Simulation summary

| Compound | Case | Method | Remark | Result |
|---|---|---|---|---|
| gaseous Mo(OAc)2 | name: bis(acetato)molybdenum | binary-encounter-Bethe (BEB) theory on G0W0 levels//ωB97X-D3(BJ) | not checked against measurements | peak electron-impact total ionization cross section (TICS) 21.5 Å²; electron energy at the ionization cross section maximum 84 eV |
| gaseous TaF2 | name: tantalum difluoride | binary-encounter-Bethe (BEB) theory on G0W0 levels//ωB97X-D3(BJ) | not checked against measurements; a ground state's spin is unsure | peak electron-impact total ionization cross section (TICS) 7.66 Å²; electron energy at the ionization cross section maximum 85 eV |
| gaseous As(NMe2)3 | name: tris(dimethylamino)arsine | binary-encounter-Bethe (BEB) theory on G0W0 levels//ωB97X-D3(BJ) | this method missed its lab check | peak electron-impact total ionization cross section (TICS) 30.4 Å² |
| gaseous Ir(MeCp)(C4H6) | name: (butadiene)(methylcyclopentadienyl)iridium | binary-encounter-Bethe (BEB) theory on G0W0 levels//ωB97X-D3(BJ) | not checked against measurements | peak electron-impact total ionization cross section (TICS) 34.4 Å²; electron energy at the ionization cross section maximum 70 eV |
| gaseous GaMe2(CH2Ph) | name: (benzyl)dimethylgallium | binary-encounter-Bethe (BEB) theory on Hartree-Fock orbitals with an ωB97M-V threshold | this method missed its lab check | peak electron-impact total ionization cross section (TICS) 24.0 Å² |
| gaseous Ta(NtBu)F3 | name: (tert-butylimido)trifluorotantalum | binary-encounter-Bethe (BEB) theory on G0W0 levels//ωB97X-D3(BJ) | not checked against measurements | peak electron-impact total ionization cross section (TICS) 20.8 Å²; electron energy at the ionization cross section maximum 86 eV |
| gaseous MnCp(CO)(CNMe) | name: carbonyl(cyclopentadienyl)(methyl isocyanide)manganese | binary-encounter-Bethe (BEB) theory on G0W0 levels//ωB97X-D3(BJ) | not checked against measurements; a ground state's spin is unsure | peak electron-impact total ionization cross section (TICS) 27.5 Å²; electron energy at the ionization cross section maximum 78 eV |
| gaseous La(tBu)Cl2 | name: (tert-butyl)dichlorolanthanum | binary-encounter-Bethe (BEB) theory on G0W0 levels//ωB97X-D3(BJ) | not checked against measurements | peak electron-impact total ionization cross section (TICS) 25.1 Å²; electron energy at the ionization cross section maximum 68 eV |
| gaseous GaEt3 | name: triethylgallium (TEGa) | binary-encounter-Bethe (BEB) theory on G0W0 levels//ωB97X-D3(BJ) | this method missed its lab check | peak electron-impact total ionization cross section (TICS) 21.9 Å² |
| gaseous Ta(NtBu)(OH)3 | name: (tert-butylimido)trihydroxotantalum | binary-encounter-Bethe (BEB) theory on G0W0 levels//ωB97X-D3(BJ) | not checked against measurements | peak electron-impact total ionization cross section (TICS) 24.8 Å²; electron energy at the ionization cross section maximum 78 eV |
| gaseous Ir(OAc) | name: (acetato)iridium | binary-encounter-Bethe (BEB) theory on G0W0 levels//ωB97X-D3(BJ) | not checked against measurements; a ground state's spin is unsure | peak electron-impact total ionization cross section (TICS) 16.1 Å²; electron energy at the ionization cross section maximum 77 eV |